According to DFT (r2SCAN), LaGeTaO6 (space group P-31c, trigonal) (remark: without LO-TO splitting) has a top zone-centre optical mode of 760 cm⁻¹.
At the hybrid DFT (HSE06) level, tetragonal Ca$_5$Ge$_2$O$_2$Sr (space group I4/mmm) shows a computed band gap of 0.3 eV.
According to DFT-PBEsol, Li2InGaO4 (space group I-4) (remark: without LO-TO splitting) has a top zone-centre optical mode of 640 cm⁻¹.
According to DFT (r2SCAN), cubic Ga$_2$NSc$_6$ (space group Fm-3m) (ε$_{biax}$ = +1% in the (001) plane) has an electrical resistivity at 300 K of 78 μΩ-cm.
At the DFT-PBEsol level, rhombohedral As$_6$Ga$_5$In$_3$P$_2$ (space group R3m) ([1-100]–[0001] shear strain: +3.6%) shows a computed band gap of 0.0 eV.
According to hybrid DFT (HSE06), tetragonal CoFe$_2$Ge (space group P4/mmm) (fixed Fe$_2$SiGe cell) has a near-Fermi-level density of states (DOS, window half-width ≈ 0.2 eV) of 0.270 states/eV per atom, an electron spin polarization in an energy window around E$_F$ of -34.21 % and a maximum local spin moment of 2.812 μB.
According to PET-OMat-S (machine-learned potential), tetragonal Ge$_2$PdTa (space group P4/nmm) has a Hill-averaged shear modulus G$_H$ of 30.18 GPa, a Young's modulus E in the Hill approximation of 84.74 GPa, a C$_{11}$ of 180.8 GPa, a C$_{12}$ of 177.7 GPa, a C$_{13}$ of 112.4 GPa and a C$_{33}$ of 176.3 GPa.
At the DFT (r2SCAN) level, trigonal Cu$_2$Pt$_3$ (space group P-3m1) shows a heat of formation of 0.1 eV per atom.
At the DFT-PBEsol level, tetragonal La$_2$MgNTl (space group P4/mmm) (remark: without LO-TO splitting) shows a top zone-centre optical mode of 329 cm⁻¹.
According to r2SCAN+D3(BJ), tetragonal GaMg$_2$Sn (space group I4/mmm) has a heat of formation of -0.1 eV per atom.
According to DFT-PBEsol, tetragonal La$_4$S$_2$SeSn (space group I-4m2) has a near-Fermi-level density of states (DOS, window half-width ≈ 0.4 eV) of 0.468 states/eV per atom, a Hill-averaged shear modulus G$_H$ of 37.49 GPa, a Young's modulus E in the Hill approximation of 95.73 GPa, a max. Γ phonon freq. (computed cell) of 261.5 cm⁻¹, a mixing energy relative to La$_4$SnSe$_3$ and La$_4$SnS$_3$ in the I4/mmm structure of 0.726 meV atom⁻¹ and a ν$_H$ of 0.277.
According to DFT (LDA), monoclinic Mg$_4$S$_2$SeTe (space group Cm) (remark: doubtful) has a conduction-band effective mass of 0.29 m₀.
According to EAM (force field), monoclinic AgAl$_{10}$Cu (space group C2/m) has a bulk elastic modulus of 88 GPa.
According to DFT (LDA), tetragonal Au$_2$PtZn$_3$ (space group P4/mmm) (remark: doubtful: it includes the strain energy of another functional's geometry) has a heat of formation of -0.3 eV per atom.
According to HSE06+BSE, monoclinic O$_6$PbSe$_2$ (space group P2$_1$/c) has an E$_b$ (lowest direct exciton) of 0.540 eV.
According to PBE0, monoclinic AlAsGaIn$_2$P$_3$ (space group Cm) (fixed In$_2$GaAlP$_3$Sb cell) has a computed minimum vertical band gap of 2.001 eV.
At the HSE06+D3(BJ) level, orthorhombic AsFO (space group Pna2$_1$) shows a V/N of 17 Å³ per atom.
At the mBEEF level, RbNaCdTe2 (space group I-4m2) shows a heat of formation of -0.9 eV per atom.
At the hybrid DFT (HSE06) level, Ca4PAsI2 (space group P2/m) shows a heat of formation of -1.6 eV per atom.
According to DFT-PBEsol, rhombohedral As$_2$LaTi (space group R-3m) has a C$_{13}$ of 75.90 GPa, a C$_{33}$ of 149.0 GPa, a C$_{44}$ of 76.78 GPa, a direction-averaged Drude plasma frequency of 3.607 eV, a Drude ħω_p (ab-plane component) of 3.402 eV and a c-axis Drude plasma frequency of 3.986 eV.
According to PET-MAD-S 1.6 (machine-learned potential), ordered In0.5Al0.25Ga0.25Se (space group Cm, #8) has a V/N of 28 Å³ per atom.
According to DFT (LDA), rhombohedral H$_2$HfSe (space group R3m) has a heat of formation of -0.9 eV per atom.
According to PBEsol+SOC, monoclinic Ni$_6$Rh$_3$Sc$_2$Y (space group C2/m) has a computed band gap of 0.0 eV.
According to PET-MAD-S 1.6 (machine-learned potential), Mg2La2Cu2Si3Ge (space group C2) (on the lattice of Mg2La2Ag2Si3Ge) has a lowest zone-center optical phonon frequency (negative if imaginary) of 53.10 cm⁻¹.